Simulation summary

## Al₂SmLa₃ (Pmc2₁, no. 26)
the free ion's multiplets results
free f ion's effective moment at 300 K: 1.6 μB

## NaCoS2 (Fd-3m)
r2SCAN results
magnetic moment: 0.00 μB/atom